revPBE+D3(BJ) predicts that Al2B3As2P3 [No. 8] (remark: doubtful: it includes the strain energy of another functional's geometry) has a mixing energy relative to Al2B3P5 and Al2B3As5 in the Cm structure of 16.13 meV per atom.